1. ilmenite-type LiNbO3 (space group R-3, #148), +2.4% biaxial strain in the (10-10) plane, other dimensions held: PBEsol strain energy 6.194 meV/atom, ⟨σ∥⟩ (tension positive) 4.058 GPa
2. InLiS (space group P4/mmm): AM05 computed VBM–CBM gap 0.0 eV
3. MgZn3S2Se2 (space group P3m1): LDA computed VBM–CBM gap 1.4 eV
4. 1T-HfSe2: HSEsol computed VBM–CBM gap 0.8 eV [experimental value: band gap = 1.13 eV (CdI2 type, indirect, optical absorption)]